LiO6SbSr3 (space group R-3c, no. 167) was studied in DFT (PBEsol), where its lattice constant a equals 9.750 Å, its lattice constant c equals 11.20 Å, its density equals 5.271 g/cm³, its mean distance to the nearest neighbour equals 2.153 Å and its mean distance from Sb to its 6 nearest neighbours equals 2.006 Å. Within PBE+D3(BJ), BiSb3Se3Te3 (space group Cm, no. 8) is found to have a lattice constant a of 7.241 Å, a lattice constant b of 4.181 Å and a lattice constant c of 19.47 Å. Within DFT (r2SCAN), a neutral vacant antimony site (Va(Sb)) in half-Heusler NiSbSc (48-atom supercell) is found to have a net spin moment of the cell of 1 μB and a largest spin moment on one atom of 0.054 μB. Within DFT (PBE), a CNTi2(11-20) slab (space group R-3m, no. 166) (4.5 Å thin film) is found to have a work function of 3.87 eV. CuLa4O8Pt (space group Cmmm, no. 65) was studied in revTPSS, where its net moment equals 0.00 μB/atom. Within WC, AsBiSiZn (space group R3m, no. 160) is found to have a density of states within about 0.2 eV of the Fermi level of 0.056 states/eV per atom. Within DFT (PBE), the (10-10) surface of RuIr (space group P-3m1) (7.0 Å film) is found to have a work function of 4.84 eV. Within PET-OMat-S+D3(BJ) (machine-learned potential), a freestanding sheet of 2H-SSeW (space group P63mc, no. 186) (2-layer) is found to have a cleavage energy of 0.58 J/m2.